First-principles data

Within r2SCAN + spin-orbit coupling, tetragonal tungsten bronze K₂YNb₅O₁₅ is found to have a r²SCAN bandgap including SOC of 2.38 eV.

Sc₂ZrS [R3m, no. 160] was studied in r²SCAN, where its magnitude of the S quadrupole coupling constant equals 2.80 MHz and its highest-frequency S NQR line equals 1.40 MHz.